Simulation summary

Calculations on the ligand transfer F* + Sn(acac)2 → acac* + SnF(acac), which hands acac to a top Mg atom (originally bonded to 5 F) on MgF2(110) (1.58 nm² surface cell) with r²SCAN+rVV10 (remark: crowded by its periodic images; the saddle may be that of another motion) yield a zero-point correction to the activation barrier (from an intermediate) of 0.00 eV and a zero-point correction to the transition-state energy (relative to the separated reactants) of 0.00 eV.
With harmonic transition-state theory on RPBE//rev-vdW-DF2, we obtain for N2O* → N2* + O* on Ru(0001) precovered with 9.8 O/nm² (surface cell area 1.02 nm²) (remark: the barrier may be too high, as the path starts above the reactants' lowest state) a log10 of the forward rate constant in s⁻¹ (200 °C) of 5.0, a log10 of the forward rate constant in s⁻¹ (300 °C) of 6.2, a log10 of the forward rate constant in s⁻¹ (400 °C) of 7.1, a log10 of the backward rate constant in s⁻¹ (300 °C, per site at unit coverages) of -10.9 and a log10 of the reaction probability per collision from the gas (300 °C, if the layer doesn't block it) of -9.0.